Calculated properties

We ran HSE on an O vacancy near the interface of orthorhombic Hf0.5Zr0.5O2(100) on amorphous SiO2 (3.0 Å into the orthorhombic Hf0.5Zr0.5O2 from interface 1, at a site bonded to 2 Hf + 2 Zr) (remark: one site in one model; shallow levels aren't counted; a nearby site is lower; a lower state of another sort isn't counted) and found that its stable charge state (E_F at VBM of orthorhombic Hf0.5Zr0.5O2) is 2 e and its most stable charge state for E_F at the conduction band minimum of orthorhombic Hf0.5Zr0.5O2 is -2 e.